Compound & Case & Functional & Remark & Result \\
\hline
the reaction CoCl* → Co* + Cl* on Al/Co-terminated CoAl(110) & - & r²SCAN+rVV10//rev-vdW-DF2 & the same calculation in rev-vdW-DF2 missed its lab check; the energy of spin polarization is rev-vdW-DF2's; the program warned about an electronic state; the slab's lower magnetic state isn't used & activation barrier from the adsorbed reactant 0.41 eV \\
CH$_{4}$ on hydroxylated wz-ZnO(0001) with 5.6 nm⁻² bridging OH & molecular adsorbate, areal density 0.92 nm⁻² & RPBE-D3//r²SCAN+rVV10 & not checked against measurements; the slab has an unscreened polarization field & adsorption energy (negative if bound) -0.27 eV \\
clean Ru(0001) surface & band of the antisymmetric B-Cl stretch of Cl bonded to B and Ru (mixed with the Ru-B stretch of B bonded to two Cl and three Ru; one mode per cell) at the reacting site after the step BCl3 → BCl2* + Cl*, supercell cross-section 1.0 nm² & rev-vdW-DF2 & not checked against measurements; the product may have lower forms & infrared intensity (per cell, field normal to the surface) 0.0 km/mol \\
Al$_{3}$Sc & open step edge parallel to [11$\bar{2}$] between (111) terraces, L12 structure, unreconstructed, one layer high, from the vicinal (243) surface with terraces 8.6 Å wide, second lowest-energy edge termination in PBEsol at midway chemical potentials, whose least coordinated atom is Al with 6 neighbours, with 0.33 fewer Sc atoms per period than the crystal and its terraces would have, mean over the Al atoms with 9 neighbours within 3.46 Å & PBEsol & - & outward displacement from the bulk site (normal to the vicinal surface) 0.16 Å; mean change in its bond lengths from the bulk 1.0 % \\
amorphous In-Ga-Zn oxide (In:Ga:Zn = 1:3:6) & Zn atom (neighbours O at 1.94, 1.96 and 2.10 Å; nearest metal In at 2.94 Å; 4.8 Å from the defect) with the most spin in its sphere at an O vacancy holding one H (charge 0; as H on metal; the missing O was bonded to 1 In and 2 Zn; nearest metals Zn at 1.8 Å, In at 2.2 Å, Zn at 2.5 Å, Zn at 2.8 Å and Zn at 3.0 Å) & HSE06 on r²SCAN geometries & a learned potential made the glass; it may ionize in a larger cell; this form is never the stable one in HSE06 & net s spin on the atom (in its PAW sphere) 0.074 electrons; net p spin on the atom (in its PAW sphere) 0.053 electrons; net d spin on the atom (in its PAW sphere) -0.001 electrons \\
NHN* → NH* + N* on TiN(100) (N/Ti-terminated) & - & harmonic transition-state theory on optB88-vdW//rev-vdW-DF2 & the same calculation in rev-vdW-DF2 missed its lab check on barriers; a much lower path may exist & log10 of the forward rate constant in s⁻¹ (200 °C) -6.6; log10 of the forward rate constant in s⁻¹ (300 °C) -3.2; log10 of the forward rate constant in s⁻¹ (400 °C) -0.7; log10 of the backward rate constant in s⁻¹ (300 °C, per site at unit coverages) 0.9 \\
aqueous cleavage of the Si-Si bond of Si(AsH2)(SiH3)(OH)-SiH3 (a cluster model of silicon with arsenic) by water & in neat water with 3 additional explicit waters, direct route without adduct formation & PBE0-D3(BJ)/SMD//B3LYP-D4 & this method missed its lab check; in ωB97M-V/SMD it lies below a neighboring minimum, so is no barrier from that side & Gibbs energy of the second transition state relative to the separated reactants (3 H transfers, 25 °C) 86.3 kJ/mol \\
amorphous In-Zn-O with In:Zn = 1:3 & O atom (bonded to 4 Zn; 3.00 Å from the defect) at interstitial H (charge -1; as H on metal; nearest metals Zn at 1.7 Å, Zn at 1.7 Å, Zn at 2.6 Å, In at 3.0 Å and Zn at 3.1 Å) & r2SCAN & such values missed their lab check; a learned potential made the glass; usually not the lowest form at this charge; includes a lasting rearrangement of the glass & quadrupole coupling C_Q of ¹⁷O 2.35 MHz; field-gradient asymmetry η 0.66 \\